First-principles data

compound & symmetry & case & theory & remark & result \\
\hline
Na4ZnMgSi2Se8 & Amm2, #38 & - & vdW-DF-cx & doubtful: it includes the strain energy of another functional's geometry & energy of formation -0.8 eV per atom \\
ordered GaSe0.5S0.5 & - & Bi-on-Se substitution in a sheet, 1/8 substitution & DFT-LDA & doubtful & work function 5.6 eV \\